Simulation summary

Task: estimate the DFT (PBE) result for the (001) surface of rock-salt MgSe in Fm-3m (5.4 Å film).
Answer: CBM depth below vacuum 3.33 eV